DFT results

BaScSn (P4/nmm), (100) surface plane, film thickness 9.9 Å | EV93 | mean density of states in a window of roughly ±0.2 eV centred on EF: 1.335 states/eV per atom
MoCo₂Ni (I4̄m2), Fe at the Mo position (FeMo), 1/9 substitution | MGGAC | mean density of states in a window of roughly ±0.4 eV centred on EF: 0.625 states/eV per atom | spin polarization near the Fermi level: 5.01 % | total spin magnetic moment of the cell: 26.82 Bohr magnetons | max. atomic spin moment ms: 3.129 Bohr magnetons
Ti₅P₃ (P6₃/mcm), neutral P vacancy defect (VP), periodic cell with 32 atoms | DFT (PBEsol) | mean density of states in a window of roughly ±0.4 eV centred on EF: 0.869 states/eV per atom
HfNbCS (P6̄m2), Ta at the Nb position (TaNb), 1/8 substitution | OFR2 (remark: doubtful: it includes the strain energy of another functional's geometry) | energy of substitution: 0.24 eV
SrRuSi₃ (I4mm), Al at the Si position (AlSi) (4-fold site), 1/27 substitution | AM05 (remark: doubtful: it includes the strain energy of another functional's geometry) | energy of substitution: 0.42 eV
BiInSb₂Se₆ (Cm) | HSE06+D3 | a-axis length: 19.53 angstrom | cell length b: 4.017 angstrom | c-axis length: 7.047 angstrom | ρ_calc: 6.299 g/cm^3 | ⟨dNN⟩: 2.749 angstrom | lattice angle β of the conventional cell: 96.69 degrees
La₆PtSe₅ (C2/m), (010) surface plane, film thickness 19.1 Å | DFT (PBEsol) | workfunction: 2.69 eV
MnC₂O₆ (R3̄), free-standing 2D crystal, number of layers: 1 | HISS | ionisation energy: 9.81 eV
Ag₄In₅ (C2/m), Ga at the In position (GaIn) (10-fold site), 1/15 substitution | HSE06 hybrid DFT (remark: doubtful: it includes the strain energy of another functional's geometry) | energy of substitution: 0.02 eV
TlCNS (Pbcm), (010) surface, 13.3 Å film | PET-MAD-S 1.6 (machine-learned potential) | E_surf: 0.18 J/m^2
Co₈Pt₃ (C2/m) | SOGGA | net magnetization: 1.37 Bohr magnetons per atom
SrIrCoB₂ (I4̄m2), (100) surface plane, film thickness 3.7 Å | DFT-LDA (remark: doubtful) | workfunction: 4.92 eV